Compound, Symmetry, Case, Theory, Result
VCu, Pm3̄m, on the lattice of VRu, rev-vdW-DF2+SOC, D(E) averaged from about 0.2 eV below to about 0.2 eV above EF 1.125 states/eV per atom
C₈H₆N₂O₂S₄, P1̄, at 1 GPa, HSE06+D3, calculated Eg 1.83 eV